1. Bi2Sb4Se9, atomically thin sheet: PET-MAD-S 1.6 (machine-learned potential) (remark: doubtful: the cell and its end members may not have kept one structure) enthalpy of mixing from the two-dimensional end members Bi2Se3 and Sb2Se3 of the same structure type -3.214 meV atom⁻¹